r2SCAN run on Y2Pd5Ag in Pbam finished: 4d-projected electron count per Y site in the occupied bands = 2.0, occupied Y 4d band centre relative to EF = -2.98 eV, 4d-projected electron count per Pd site in the occupied bands = 9.3, occupied Pd 4d band centre relative to EF = -2.92 eV, 4d-projected electron count per Ag site in the occupied bands = 9.8, occupied Ag 4d band centre relative to EF = -5.08 eV